Within HSEsol+SOC, ordered Mo0.75W0.25 (Pm-3n) is found to have a density of electronic states g(E) within roughly 0.2 eV on either side of the Fermi level of 0.454 states/eV per atom.
PtCu2Al2 (P3m1) was studied in MS2, where its density of electronic states g(E) within roughly 0.2 eV on either side of the Fermi level equals 0.318 states/eV per atom.
CrW2 (C2/m) (lattice fixed to that of VW2) was studied in HSE06 hybrid DFT, where its density of electronic states g(E) within roughly 0.2 eV on either side of the Fermi level equals 0.372 states/eV per atom.
SrMg2Au (Cmcm) was studied in PBEsol+U, where its density of electronic states g(E) within roughly 0.2 eV on either side of the Fermi level equals 0.587 states/eV per atom.
Within SCAN, Y3CuSi2Al3 (P-62m) is found to have a density of electronic states g(E) within roughly 0.2 eV on either side of the Fermi level of 0.450 states/eV per atom.
Within HSE06 hybrid DFT, MoCu4 (I4/mmm) is found to have a density of electronic states g(E) within roughly 0.2 eV on either side of the Fermi level of 0.333 states/eV per atom.
Within GAM, CaRhSi (P4/nmm) is found to have a density of electronic states g(E) within roughly 0.2 eV on either side of the Fermi level of 0.526 states/eV per atom.
Nb2CrMn (Fm-3m) (lattice fixed to that of Nb2CrRu) was studied in PBEsol+SOC, where its density of electronic states g(E) within roughly 0.2 eV on either side of the Fermi level equals 0.829 states/eV per atom, its max. atomic spin moment ms equals 0.131 Bohr magnetons and its highest atom-resolved orbital moment mL in absolute value equals 0.002 Bohr magnetons.
Cu3Al (P6_3/mmc) was studied in DFT (PBEsol), where its density of electronic states g(E) within roughly 0.2 eV on either side of the Fermi level equals 0.304 states/eV per atom.
Within r²SCAN+SOC, BaRh2O6 (P-31m) (remark: doubtful: the average over energy may be far from the value at the Fermi level itself, and can even change the other way) is found to have a density of electronic states g(E) within roughly 0.2 eV on either side of the Fermi level of 0.517 states/eV per atom.
Within LDA (VWN), Ti5Mo (Cmmm) (lattice fixed to that of V5Mo) is found to have a density of electronic states g(E) within roughly 0.2 eV on either side of the Fermi level of 1.405 states/eV per atom.
Within rSCAN, BaCuGa (P-6m2) is found to have a density of electronic states g(E) within roughly 0.2 eV on either side of the Fermi level of 1.034 states/eV per atom and an average Fermi velocity of 3.515 10⁵ m/s.